Calculations on ordered ErTe0.5S0.5 in R-3m, #166 with PET-OMat-S (machine-learned potential) (remark: without LO-TO splitting) yield a highest zone-center phonon frequency of 301 cm⁻¹.